Calculated properties

- MnRhTaO6 (P42nm): r2SCAN+U gap slope with pressure 21.2 meV/GPa, calculated gap slope with log volume -5.22 eV, calculated least direct gap slope with log volume -5.43 eV, log moment slope with log volume 0.80, hydrostatic bulk modulus 246 GPa
- Ba₃Co(CN)₃ (No. 176): DFT-r2SCAN gap slope with pressure 16.5 meV/GPa, calculated gap slope with log volume -0.92 eV, calculated least direct gap slope with log volume -2.69 eV, hydrostatic bulk modulus 55.5 GPa
- Ba3TiMoO8 (R3m): DFT-r2SCAN gap slope with pressure 6.1 meV/GPa, calculated gap slope with log volume -0.42 eV, calculated least direct gap slope with log volume -0.56 eV, hydrostatic bulk modulus 69.6 GPa
- SrBiVO₅ (No. 2): DFT-r2SCAN gap slope with pressure -42.4 meV/GPa, calculated gap slope with log volume 1.64 eV, calculated least direct gap slope with log volume 2.65 eV, hydrostatic bulk modulus 38.7 GPa
- BaDyCuTe₃ (No. 63): r2SCAN+rVV10 (remark: 4f levels left out) gap slope with pressure -49.7 meV/GPa, calculated gap slope with log volume 2.10 eV, calculated least direct gap slope with log volume 0.87 eV, hydrostatic bulk modulus 42.2 GPa
- K₃GeO₃(NH₂) (No. 2): DFT-r2SCAN gap slope with pressure 140 meV/GPa, calculated gap slope with log volume -4.61 eV, calculated least direct gap slope with log volume -4.73 eV, hydrostatic bulk modulus 33.0 GPa
- BaGeF6 (R-3m): DFT-r2SCAN gap slope with pressure 60.9 meV/GPa, calculated gap slope with log volume -2.98 eV, calculated least direct gap slope with log volume -3.34 eV, hydrostatic bulk modulus 49.0 GPa
- C2HAgN4O2 (P21/c): r2SCAN+rVV10 gap slope with pressure -0.3 meV/GPa, calculated gap slope with log volume 0.01 eV, calculated least direct gap slope with log volume -0.06 eV, hydrostatic bulk modulus 23.8 GPa
- Cu₂ZrTeSeS (No. 12): DFT-r2SCAN gap slope with pressure -63.9 meV/GPa, calculated gap slope with log volume 2.47 eV, calculated least direct gap slope with log volume 1.57 eV, hydrostatic bulk modulus 38.7 GPa
- InAlCr₂O₆ (No. 146): r2SCAN+U gap slope with pressure 11.7 meV/GPa, calculated gap slope with log volume -2.61 eV, calculated least direct gap slope with log volume -2.64 eV, log moment slope with log volume 0.18, hydrostatic bulk modulus 222 GPa
- sodium disulfate (No. 2): DFT-r2SCAN gap slope with pressure 99.2 meV/GPa, calculated gap slope with log volume -3.09 eV, calculated least direct gap slope with log volume -3.59 eV, hydrostatic bulk modulus 31.1 GPa
- La₂Cl₅ (No. 11): r2SCAN+rVV10 gap slope with pressure -4.3 meV/GPa, calculated gap slope with log volume 0.14 eV, calculated least direct gap slope with log volume -0.12 eV, log moment slope with log volume 0.06, hydrostatic bulk modulus 33.3 GPa